Computed values

InAg2 (#63), -0.75% biaxial strain parallel to (001) by WC → density of states within about 0.2 eV of the Fermi level 0.281 states/eV per atom
AlZn2PdPt2Ti3 (#38) by DFT (LDA) → density of states within about 0.2 eV of the Fermi level 0.630 states/eV per atom